Simulation summary

Formula, Space group, Case, Theory, Remark, Result
cubic CoSi2, Fm-3m, "unsupported (110) film with a thickness of 3.01 nm, made, 16-layer slab at 300 K, current in the [1-10] direction", r2SCAN meta-GGA, not checked against measurements, ballistic Landauer conductance per width 27.2 G₀/nm; area-specific ballistic conductance G_bal/A 0.702 ×10¹⁵ S/m²; ballistic conductance per area normalized to the bulk value 0.879; conductivity normalised by its bulk value at the same constant τ 0.754
hexagonal MoP, P-6m2, "unsupported (0001) film with a thickness of 0.8 nm, made, 5 atomic layers thick, Mo-terminated top and bottom, top side covered with 5.5 ordered Cl adatoms per nm², current in the [11-20] direction at 300 K", r2SCAN meta-GGA, not checked against measurements; the adsorbed atoms are so close that they probably repel and overlap, ballistic-limit G/W (chemical potential shift Δμ = -0.2 eV) 8.14 G₀/nm; ballistic-limit G/W (chemical potential shift Δμ = -0.1 eV) 7.59 G₀/nm; ballistic-limit G/W (chemical potential shift Δμ = +0.1 eV) 4.74 G₀/nm; ballistic-limit G/W (chemical potential shift Δμ = +0.2 eV) 4.57 G₀/nm
NiAl, Pm-3m, "free-standing 0.74 nm thick (111) film, 9 atomic layers, both faces Al-terminated, with 7.1 H atoms/nm² adsorbed in an ordered layer on the top face, 300 K, current along [1-21]", PBEsol on rescaled r2SCAN geometries, not checked against measurements, ballistic-limit G/W (chemical potential shift Δμ = -0.2 eV) 8.20 G₀/nm; ballistic-limit G/W (chemical potential shift Δμ = -0.1 eV) 6.93 G₀/nm; ballistic-limit G/W (chemical potential shift Δμ = +0.1 eV) 8.01 G₀/nm; ballistic-limit G/W (chemical potential shift Δμ = +0.2 eV) 7.51 G₀/nm
tetragonal Al2Cu, I4/mcm, "unsupported (110) film with a thickness of 0.57 nm, made, 5 atomic layers, Al termination on both faces, as-cut d_12 = 1.35 Å to the subsurface Al layer, ordered N overlayer on the top face, coverage 4.9 atoms nm⁻², T = 300 K, I ∥ [1-1-1]", RPBE on rescaled r2SCAN geometries, not checked against measurements, ballistic-limit G/W (chemical potential shift Δμ = -0.2 eV) 3.00 G₀/nm; ballistic-limit G/W (chemical potential shift Δμ = -0.1 eV) 4.61 G₀/nm; ballistic-limit G/W (chemical potential shift Δμ = +0.1 eV) 5.39 G₀/nm; ballistic-limit G/W (chemical potential shift Δμ = +0.2 eV) 4.30 G₀/nm
cubic Ir, Fm-3m, "unsupported (100) film with a thickness of 0.77 nm, made, 4 atomic planes, ordered array of 6.7 Cl adatoms per nm² on the upper surface, at 300 K, current flow in the [011] direction", PBEsol + non-self-consistent spin-orbit coupling on rescaled r2SCAN geometries, not checked against measurements, ballistic Landauer conductance per width 12.8 G₀/nm; area-specific ballistic conductance G_bal/A 1.29 ×10¹⁵ S/m²; ballistic conductance per area normalized to the bulk value 0.665; conductivity normalised by its bulk value at the same constant τ 0.377; ballistic conductance relative to the clean film along the same crystal direction 0.691
cubic NiSi2, Fm-3m, "unsupported (110) film with a thickness of 0.38 nm, made, 2-layer slab at 300 K, current in the [1-10] direction", r2SCAN meta-GGA, not checked against measurements, ballistic-limit G/W (chemical potential shift Δμ = -0.2 eV) 1.48 G₀/nm; ballistic-limit G/W (chemical potential shift Δμ = -0.1 eV) 1.56 G₀/nm; ballistic-limit G/W (chemical potential shift Δμ = +0.1 eV) 2.87 G₀/nm; ballistic-limit G/W (chemical potential shift Δμ = +0.2 eV) 3.53 G₀/nm
tetragonal WSi2, I4/mmm, "unsupported (101) film with a thickness of 1.78 nm, made, 18 atomic planes, Si termination top and bottom, bulk-truncated d_12(Si–W) = 0.99 Å, 300 K, I ∥ [1-1-1]", PBEsol + non-self-consistent spin-orbit coupling on rescaled r2SCAN geometries, not checked against measurements, ballistic-limit G/W (chemical potential shift Δμ = -0.2 eV) 8.42 G₀/nm; ballistic-limit G/W (chemical potential shift Δμ = -0.1 eV) 8.05 G₀/nm; ballistic-limit G/W (chemical potential shift Δμ = +0.1 eV) 6.31 G₀/nm; ballistic-limit G/W (chemical potential shift Δμ = +0.2 eV) 4.97 G₀/nm
tetragonal NbAs, I41md, "unsupported (001) film with a thickness of 1.18 nm, made, 8 atomic planes, different top and bottom terminations (top: Nb), ordered array of 8.3 N adatoms per nm² on the upper surface, at 300 K, current flow in the better-conducting in-plane ⟨100⟩ direction", PBEsol on rescaled r2SCAN geometries, not checked against measurements, ballistic Landauer conductance per width 6.98 G₀/nm; area-specific ballistic conductance G_bal/A 0.463 ×10¹⁵ S/m²; ballistic conductance per area normalized to the bulk value 8.52; conductivity normalised by its bulk value at the same constant τ 6.29; ballistic conductance relative to the clean film along the same crystal direction 1.13
cubic Al, Fm-3m, "unsupported (100) film with a thickness of 1.2 nm, made, 6-layer slab at 300 K, current in the [011] direction", PBEsol on rescaled r2SCAN geometries, not checked against measurements, ballistic-limit G/W (chemical potential shift Δμ = -0.2 eV) 20.4 G₀/nm; ballistic-limit G/W (chemical potential shift Δμ = -0.1 eV) 21.2 G₀/nm; ballistic-limit G/W (chemical potential shift Δμ = +0.1 eV) 22.6 G₀/nm; ballistic-limit G/W (chemical potential shift Δμ = +0.2 eV) 22.9 G₀/nm
tetragonal MoSi2, I4/mmm, "unsupported (001) film with a thickness of 0.39 nm, made, 3 atomic planes, Si termination top and bottom, bulk-truncated d_12(Si–Mo) = 1.29 Å, 300 K, I ∥ [110]", PBEsol + non-self-consistent spin-orbit coupling on rescaled r2SCAN geometries, "not checked against measurements; the relaxation wasn't fully converged; functionals differ widely on its moments; run without spin, though it may be magnetic", ballistic Landauer conductance per width 7.35 G₀/nm; area-specific ballistic conductance G_bal/A 1.46 ×10¹⁵ S/m²; ballistic conductance per area normalized to the bulk value 12.1; conductivity normalised by its bulk value at the same constant τ 10.1
cubic TiN, Fm-3m, "unsupported (100) film with a thickness of 2.96 nm, made, 14-layer slab at 300 K, current in the [001] direction", RPBE on rescaled r2SCAN geometries, not checked against measurements, ballistic-limit G/W (chemical potential shift Δμ = -0.2 eV) 38.9 G₀/nm; ballistic-limit G/W (chemical potential shift Δμ = -0.1 eV) 39.9 G₀/nm; ballistic-limit G/W (chemical potential shift Δμ = +0.1 eV) 42.5 G₀/nm; ballistic-limit G/W (chemical potential shift Δμ = +0.2 eV) 43.9 G₀/nm
cubic Au, Fm-3m, "unsupported (110) film with a thickness of 1.75 nm, made, 12-layer slab at 300 K, current in the [1-10] direction", PBEsol + non-self-consistent spin-orbit coupling on rescaled r2SCAN geometries, not checked against measurements, ballistic Landauer conductance per width 21.4 G₀/nm; area-specific ballistic conductance G_bal/A 0.959 ×10¹⁵ S/m²; ballistic conductance per area normalized to the bulk value 1.05; conductivity normalised by its bulk value at the same constant τ 0.959
cubic W, Im-3m, "unsupported (111) film with a thickness of 0.73 nm, made, 8-layer slab at 300 K, current in the [1-21] direction", r2SCAN meta-GGA, "not checked against measurements; magnetic here, unlike the bulk, perhaps spuriously; functionals differ widely on its moments", ballistic Landauer conductance per width 4.85 G₀/nm; area-specific ballistic conductance G_bal/A 0.513 ×10¹⁵ S/m²; ballistic conductance per area normalized to the bulk value 0.621; conductivity normalised by its bulk value at the same constant τ 0.246; majority-spin fraction of the ballistic conductance 51 %
hexagonal Ru, P63/mmc, "unsupported (10-10) film with a thickness of 0.7 nm, made, 6 atomic planes, Ru termination top and bottom with bulk-truncated d_12 = 0.78 Å, ordered Cl adsorption on the top side, coverage 8.7 atoms/nm², 300 K, I ∥ [1-210]", r2SCAN meta-GGA, "not checked against measurements; magnetic here, unlike the bulk, perhaps spuriously; functionals differ widely on its moments; the adsorbed atoms are so close that they probably repel and overlap", ballistic-limit G/W (chemical potential shift Δμ = -0.2 eV) 12.1 G₀/nm; ballistic-limit G/W (chemical potential shift Δμ = -0.1 eV) 12.5 G₀/nm; ballistic-limit G/W (chemical potential shift Δμ = +0.1 eV) 12.0 G₀/nm; ballistic-limit G/W (chemical potential shift Δμ = +0.2 eV) 11.5 G₀/nm
cubic AlIr, Pm-3m, "unsupported (110) film with a thickness of 1.06 nm, made, 5 atomic planes, ordered array of 7.9 H adatoms per nm² on the upper surface, at 300 K, current flow in the [001] direction", PBEsol + non-self-consistent spin-orbit coupling on rescaled r2SCAN geometries, not checked against measurements, ballistic Landauer conductance per width 8.37 G₀/nm; area-specific ballistic conductance G_bal/A 0.613 ×10¹⁵ S/m²; ballistic conductance per area normalized to the bulk value 1.88; conductivity normalised by its bulk value at the same constant τ 1.74; ballistic conductance relative to the clean film along the same crystal direction 0.823
cubic AlRh, Pm-3m, "unsupported (110) film with a thickness of 0.84 nm, made, 4-layer slab at 300 K, current in the [001] direction", RPBE on rescaled r2SCAN geometries, not checked against measurements, ballistic Landauer conductance per width 7.67 G₀/nm; area-specific ballistic conductance G_bal/A 0.696 ×10¹⁵ S/m²; ballistic conductance per area normalized to the bulk value 1.45; conductivity normalised by its bulk value at the same constant τ 1.13
cubic AlMo3, Pm-3n, "unsupported (100) film with a thickness of 0.93 nm, made, transport at 300 K along the in-plane <100> axis of higher resistivity, slab of 7 atomic layers ending in Al/Mo planes on both sides", PBEsol + non-self-consistent spin-orbit coupling on rescaled r2SCAN geometries, not checked against measurements, ballistic-limit G/W (chemical potential shift Δμ = -0.2 eV) 7.69 G₀/nm; ballistic-limit G/W (chemical potential shift Δμ = -0.1 eV) 7.72 G₀/nm; ballistic-limit G/W (chemical potential shift Δμ = +0.1 eV) 6.66 G₀/nm; ballistic-limit G/W (chemical potential shift Δμ = +0.2 eV) 7.26 G₀/nm
tetragonal AlTi, P4/mmm, "unsupported (001) film with a thickness of 1.02 nm, made, indices of the four-atom cell, 5 atomic layers, both faces Al-terminated, 300 K, current along [100]", RPBE on rescaled r2SCAN geometries, not checked against measurements, ballistic-limit G/W (chemical potential shift Δμ = -0.2 eV) 11.1 G₀/nm; ballistic-limit G/W (chemical potential shift Δμ = -0.1 eV) 11.3 G₀/nm; ballistic-limit G/W (chemical potential shift Δμ = +0.1 eV) 5.88 G₀/nm; ballistic-limit G/W (chemical potential shift Δμ = +0.2 eV) 4.13 G₀/nm
Co, P63/mmc, "free-standing 0.2 nm thick (0001) film, 1 atomic layer, 300 K, current along [11-20]", DFT (PBEsol), not checked against measurements, ballistic-limit G/W (chemical potential shift Δμ = -0.2 eV) 7.57 G₀/nm; ballistic-limit G/W (chemical potential shift Δμ = -0.1 eV) 7.87 G₀/nm; ballistic-limit G/W (chemical potential shift Δμ = +0.1 eV) 8.26 G₀/nm; ballistic-limit G/W (chemical potential shift Δμ = +0.2 eV) 8.32 G₀/nm
Nb, Im-3m, "free-standing 0.7 nm thick (110) film, 3 atomic layers, 300 K, current along [001]", RPBE on rescaled r2SCAN geometries, not checked against measurements, ballistic-limit G/W (chemical potential shift Δμ = -0.2 eV) 16.8 G₀/nm; ballistic-limit G/W (chemical potential shift Δμ = -0.1 eV) 16.2 G₀/nm; ballistic-limit G/W (chemical potential shift Δμ = +0.1 eV) 15.3 G₀/nm; ballistic-limit G/W (chemical potential shift Δμ = +0.2 eV) 14.8 G₀/nm
hexagonal Os, P63/mmc, "unsupported (11-20) film with a thickness of 0.41 nm, made, 3-layer slab at 300 K, current in the [0001] direction", RPBE on rescaled r2SCAN geometries, not checked against measurements; functionals differ widely on its moments, ballistic Landauer conductance per width 8.00 G₀/nm; area-specific ballistic conductance G_bal/A 1.50 ×10¹⁵ S/m²; ballistic conductance per area normalized to the bulk value 1.06; conductivity normalised by its bulk value at the same constant τ 0.530
RuAl, Pm-3m, "free-standing 1.04 nm thick (100) film, 7 atomic layers, both faces Al-terminated, with 5.6 F atoms/nm² adsorbed in an ordered layer on the top face, 300 K, current along [011]", r2SCAN meta-GGA, not checked against measurements, ballistic-limit G/W (chemical potential shift Δμ = -0.2 eV) 13.7 G₀/nm; ballistic-limit G/W (chemical potential shift Δμ = -0.1 eV) 12.8 G₀/nm; ballistic-limit G/W (chemical potential shift Δμ = +0.1 eV) 9.99 G₀/nm; ballistic-limit G/W (chemical potential shift Δμ = +0.2 eV) 8.84 G₀/nm
TaP, I41md, "free-standing 2.28 nm thick (001) film, 16 atomic layers, unlike faces with the top one Ta-terminated, 300 K, current along the more conductive in-plane <100> axis", r2SCAN meta-GGA, "not checked against measurements; magnetic here, unlike the bulk, perhaps spuriously; functionals differ widely on its moments", ballistic Landauer conductance per width 8.01 G₀/nm; area-specific ballistic conductance G_bal/A 0.272 ×10¹⁵ S/m²; ballistic conductance per area normalized to the bulk value 5.33; conductivity normalised by its bulk value at the same constant τ 4.11; majority-spin fraction of the ballistic conductance 50 %
orthorhombic TiSi2, Fddd, "unsupported (010) film with a thickness of 0.62 nm, made, a < b < c, 9 atomic layers thick, both surfaces Si-terminated and cut 0.72 Å above the next Ti layer, ordered Cl adlayer of 4.9 atoms/nm² on the top surface, transport along [100] at 300 K", PBEsol on rescaled r2SCAN geometries, not checked against measurements, ballistic-limit G/W (chemical potential shift Δμ = -0.2 eV) 2.68 G₀/nm; ballistic-limit G/W (chemical potential shift Δμ = -0.1 eV) 2.72 G₀/nm; ballistic-limit G/W (chemical potential shift Δμ = +0.1 eV) 3.12 G₀/nm; ballistic-limit G/W (chemical potential shift Δμ = +0.2 eV) 3.79 G₀/nm
hexagonal WC, P-6m2, "unsupported (10-10) film with a thickness of 0.76 nm, made, [1-210] transport at 300 K, 6 atomic planes, top and bottom surfaces differ, upper one terminated by C", PBEsol on rescaled r2SCAN geometries, not checked against measurements; a lower magnetic state may have been missed; functionals differ widely on its moments, ballistic-limit G/W (chemical potential shift Δμ = -0.2 eV) 13.2 G₀/nm; ballistic-limit G/W (chemical potential shift Δμ = -0.1 eV) 12.9 G₀/nm; ballistic-limit G/W (chemical potential shift Δμ = +0.1 eV) 9.33 G₀/nm; ballistic-limit G/W (chemical potential shift Δμ = +0.2 eV) 7.80 G₀/nm
Mo, Im-3m, "free-standing 0.47 nm thick (100) film, 3 atomic layers, 300 K, current along [011]", r2SCAN meta-GGA, "not checked against measurements; magnetic here, unlike the bulk, perhaps spuriously", ballistic Landauer conductance per width 7.89 G₀/nm; area-specific ballistic conductance G_bal/A 1.29 ×10¹⁵ S/m²; ballistic conductance per area normalized to the bulk value 1.12; conductivity normalised by its bulk value at the same constant τ 0.801; majority-spin fraction of the ballistic conductance 64 %
RhSi, Pnma, "free-standing 0.32 nm thick (001) film, 4 atomic layers, both faces Si-terminated and cut 0.93 Å above the next Rh layer, 300 K, current along [010]", RPBE on rescaled r2SCAN geometries, not checked against measurements; the relaxation wasn't fully converged; functionals differ widely on its moments, ballistic-limit G/W (chemical potential shift Δμ = -0.2 eV) 4.01 G₀/nm; ballistic-limit G/W (chemical potential shift Δμ = -0.1 eV) 4.17 G₀/nm; ballistic-limit G/W (chemical potential shift Δμ = +0.1 eV) 4.56 G₀/nm; ballistic-limit G/W (chemical potential shift Δμ = +0.2 eV) 4.28 G₀/nm
cubic CoSi, P213, "unsupported (111) film with a thickness of 1.27 nm, made, 20 atomic layers thick, inequivalent surfaces, Co termination on top, cleaved 0.71 Å above the next Si plane, current in the [10-1] direction at 300 K", PBEsol on rescaled r2SCAN geometries, not checked against measurements; functionals differ widely on its moments, ballistic-limit G/W (chemical potential shift Δμ = -0.2 eV) 3.64 G₀/nm; ballistic-limit G/W (chemical potential shift Δμ = -0.1 eV) 3.05 G₀/nm; ballistic-limit G/W (chemical potential shift Δμ = +0.1 eV) 2.54 G₀/nm; ballistic-limit G/W (chemical potential shift Δμ = +0.2 eV) 2.48 G₀/nm
TaN, P-6m2, "free-standing 0.72 nm thick (0001) film, 5 atomic layers, both faces Ta-terminated, with 6.7 O atoms/nm² adsorbed in an ordered layer on the top face, 300 K, current along [1-100]", RPBE on rescaled r2SCAN geometries, not checked against measurements; a slightly lower magnetic state may exist, ballistic-limit G/W (chemical potential shift Δμ = -0.2 eV) 7.75 G₀/nm; ballistic-limit G/W (chemical potential shift Δμ = -0.1 eV) 7.81 G₀/nm; ballistic-limit G/W (chemical potential shift Δμ = +0.1 eV) 6.25 G₀/nm; ballistic-limit G/W (chemical potential shift Δμ = +0.2 eV) 5.13 G₀/nm
tetragonal TaAs, I41md, "unsupported (001) film with a thickness of 1.17 nm, made, at 300 K, transport along the less conducting in-plane <100> axis, 8 atomic planes, top and bottom surfaces differ, upper one terminated by Ta", RPBE on rescaled r2SCAN geometries, not checked against measurements; a lower magnetic state may have been missed, ballistic Landauer conductance per width 4.04 G₀/nm; area-specific ballistic conductance G_bal/A 0.264 ×10¹⁵ S/m²; ballistic conductance per area normalized to the bulk value 6.53; conductivity normalised by its bulk value at the same constant τ 4.31; majority-spin fraction of the ballistic conductance 54 %
cubic AlPt, P213, "unsupported (100) film with a thickness of 1.46 nm, made, 12-atomic-layer slab, Al/Pt termination on both sides, each cleaved 0.92 Å above the next Al/Pt layer, in-plane current along the more conductive <100> direction at 300 K", r2SCAN meta-GGA, not checked against measurements, ballistic-limit G/W (chemical potential shift Δμ = -0.2 eV) 4.88 G₀/nm; ballistic-limit G/W (chemical potential shift Δμ = -0.1 eV) 5.36 G₀/nm; ballistic-limit G/W (chemical potential shift Δμ = +0.1 eV) 5.33 G₀/nm; ballistic-limit G/W (chemical potential shift Δμ = +0.2 eV) 6.13 G₀/nm
cubic ScAl3, Pm-3m, "unsupported (111) film with a thickness of 4.95 nm, made, 21-layer slab at 300 K, current in the [1-21] direction", r2SCAN meta-GGA, not checked against measurements, ballistic Landauer conductance per width 25.5 G₀/nm; area-specific ballistic conductance G_bal/A 0.399 ×10¹⁵ S/m²; ballistic conductance per area normalized to the bulk value 0.709; conductivity normalised by its bulk value at the same constant τ 0.521